transition-state theory on r2SCAN+rVV10 gives the reaction AlCl3(g) → AlCl2* + Cl* (dissociative adsorption) at the two atoms of one dimer (bare Si and bare Si) on otherwise chlorine-covered, 2×1-reconstructed (001) surface of silicon (in-plane supercell area of 2.36 nm²) (remark: this method missed its lab check on barriers) a log10 k for the surface reaction of the adsorbed reactant (k in s⁻¹, 400 °C) of 11.7, a log10 k for the surface reaction of the adsorbed reactant (k in s⁻¹, 600 °C) of 11.9, a log10 k for the surface reaction of the adsorbed reactant (k in s⁻¹, 800 °C) of 12.0 and a log10 k for the surface reaction of the adsorbed reactant (k in s⁻¹, 1000 °C) of 12.1.